{"formula": "Ca3Sn2GeTe6", "sg": "P1", "xc": "AM05", "remark": "doubtful: it includes the strain energy of another functional's geometry", "ΔE_mix vs. Pm CaGeTe2 and Pm CaSnTe2 [meV/atom]": 1.199}